DFT results

| compound | symmetry | method | remark | magnetic moment [μB per atom] |
|---|---|---|---|---|
| tetragonal ScInS<sub>3</sub> | I4<sub>1</sub>/amd | r2SCAN+rVV10 | - | 0.00 |
| HfCr47C48 | P-62m | r²SCAN | - | 0.00 |
| monoclinic Li<sub>3</sub>PaS<sub>4</sub> | P2/c | r2SCAN+rVV10 | - | 0.00 |
| Ba4Ru6O19 | I23 | r²SCAN | - | 0.00 |
| monoclinic Ca<sub>2</sub>LaTaO<sub>6</sub> | Pc | r²SCAN | - | 0.00 |
| tetragonal LiMg<sub>6</sub>CrO<sub>8</sub> | P4/mmm | HSE | - | 0.00 |
| barium gadolinium niobate double perovskite | I4/m | r²SCAN | the magnetic order is undecided | 0.70 |
| tetragonal Ag<sub>16</sub>ScAl<sub>7</sub>B<sub>8</sub>O<sub>32</sub> | I-4 | HSE | - | 0.00 |